First-principles data

With DFT (r2SCAN), we obtain for tetragonal lead(II) titanate (under 4 GPa) (remark: doubtful) a m_e* of 0.81 m₀.
With optB86b-vdW, we obtain for gamma-titanium monohydride in P4_2/mmc a D(E) averaged from about 0.2 eV below to about 0.2 eV above E_F of 0.607 states/eV per atom and an average v_F of 2.408 10⁵ m/s.
With DFT-PBEsol, we obtain for ZrSe2 in Fm-3m a lowest optical phonon frequency at Γ (imaginary shown as negative) of 130.5 cm-1.
Calculations on WMoS2Se2 in Cm (+1.6% uniaxial strain along [010], other dimensions held) with PBE+D3(BJ) yield a lowest optical phonon frequency at Γ (imaginary shown as negative) of 114.2 cm-1, an average high-frequency dielectric constant of 13.19 and a directionally averaged long-wavelength refractive index of 3.631.
Calculations on monoclinic Sn3Si2GeS12 in P2 (under 2.5 GPa) with DFT-PBE (remark: doubtful) yield a directional harmonic mean hole mass ⟨1/m_h*⟩⁻¹ of 1.145 m₀.
Calculations on orthorhombic TiSnSi2O8 in Pmmm with rigid-ion Morse (force field) yield a highest Γ-point phonon frequency of the simulation cell of 1004 cm-1 and an energy relative to the ordered Immm structure of 26.61 meV atom⁻¹.
With DFT-PBEsol, we obtain for orthorhombic barium orthoplumbate in Pbam a m_e* of 0.42 m₀.
With MACE-MPA-0 (machine-learned potential), we obtain for trigonal WReS3Se in P3m1 (remark: doubtful: it includes the strain energy of another functional's geometry) a ΔH_f of -0.47 eV/atom.